Calculated properties

At the DFT (r2SCAN) level, LaF3 [P63/mmc] shows an electron mass m* in the basal (ab) plane of 32 m0.

At the r2SCAN+rVV10 level, tetragonal Cs2S4U [I4/mmm] shows an E_form of -1.5 eV per atom.

At the DFT (r2SCAN) level, orthorhombic ordered CaGa0.75Al0.25 [Pmm2] shows a hyperbolic bandwidth of 0.64 eV and an absorptive part ε2 of the interband dielectric function averaged from 800 to 2500 nm of 18.

According to DFT (r2SCAN), monoclinic F5KLiTm [P2_1/c] has an average electron effective mass of 0.61 m0.

At the DFT (r2SCAN) level, tetragonal In4PtSc5 [P4/mmm] shows an unscreened free-carrier plasma energy ħω_p of 4.04 eV, a minimum Drude plasma frequency over polarization directions of 3.64 eV, an energy of the lowest plasmon mode of 12.71 eV, an αs (opaque sample) of 46 %, a daylight transmittance of a 10 nm film of 28 % and a hyperbolic bandwidth of 0.00 eV.

According to DFT (r2SCAN), orthorhombic Cu2GaGdO7Sr2 [Ima2] has an E_form of -2.3 eV per atom.

At the DFT (r2SCAN) level, trigonal AlGa2Ni2 [P-3m1] shows a V/N of 14 Å^3/atom.

According to DFT (r2SCAN), cubic PdPuRuU [F-43m] has an ε2 at 0.5 eV excluding the intraband (Drude) term of 77, an ε2 at 0.75 eV excluding the intraband (Drude) term of 69, an ε2 at 1 eV excluding the intraband (Drude) term of 60, an ε2 at 1.25 eV excluding the intraband (Drude) term of 62, an ε2 at 1.5 eV excluding the intraband (Drude) term of 59 and an ε2 at 2 eV excluding the intraband (Drude) term of 44.

According to DFT (r2SCAN), ScCrSi [Pnma] has a mean Bader effective charge QB of Sc of 1.53 e, a mean Bader effective charge QB of Cr of 0.29 e and a mean Bader effective charge QB of Si of -1.82 e.

According to DFT (r2SCAN), tetragonal Fe3NbTi2 [P4/mmm] has a PDOS(EF) of titanium 3d orbitals per eV per atom of Ti of 0.43, a PDOS(EF) of niobium 4d orbitals per eV per atom of Nb of 0.85 and a PDOS(EF) of iron 3d orbitals per eV per atom of Fe of 0.75.

According to DFT (r2SCAN), Sc4AuC2P [P-6m2] has a density of states at the Fermi level with spin-orbit coupling of 0.24 per eV per atom.

At the r2SCAN shifted to the HSE06 gap level, monoclinic Cs2F8Sb [C2/m] shows a long-wavelength index of refraction of 1.40, an optical permittivity ε_opt of 1.95, a n at 589 nm of 1.41, an optical birefringence (λ → ∞) of 0.111, a Δn at 589 nm of 0.131 and a reciprocal dispersive power of 43.